How well do first-principles methods describe Fe4C (P-43m)?

Lattice constant a: calculated: DFT-PBE 3.853 Å | expt.: 3.878 Å